## Cu2O(100) with 5.6 bridging OH per nm² (a model of copper's native oxide), inhibitor layer of acetic acid (bound by AcOH + OH* → C2H3O2* + H2O), 1.43 nm² cell, 0.7 molecules per nm²
r2SCAN+rVV10 results
mean length of the O-Cu bonds to the surface: 1.87 Å
mean Bader charge of a molecule's largest adsorbed fragment: -0.70 e
change in the cell's dipole moment from the uninhibited surface (positive if its positive end points outward): -0.07 e Å

## clean (111) facet of Cu, full inhibitor layer of phenol (bound by phenol → C6H5O* + ½ H2), 1.48 nm² cell, 4.7 molecules per nm²
r2SCAN+rVV10 results
remark: the full layer is bonded otherwise than a lone molecule
mean length of the O-Cu bonds to the surface: 2.04 Å
mean Bader charge of a molecule's largest adsorbed fragment: -0.63 e
change in the cell's dipole moment from the uninhibited surface (positive if its positive end points outward): 0.75 e Å